First-principles data

Within r2SCAN meta-GGA, an O atom (neighbours Ga at 1.83 Å (which has 4 O), Ga at 1.87 Å (5 O), In at 2.22 Å (5 O); 3.32 Å from the defect) at an O vacancy (charge 0; the missing O was bonded to 2 In and 1 Zn; nearest metals In at 1.8 Å, In at 1.9 Å, Zn at 2.0 Å, Ga at 3.0 Å and Zn at 3.4 Å) in a-InGaZnO4 cooled at a rate of 3 × 10¹² K/s (remark: such values missed their lab check; a learned potential made the glass) is found to have a ¹⁷O QCC (C_Q) of 4.93 MHz and a η_Q of 0.76.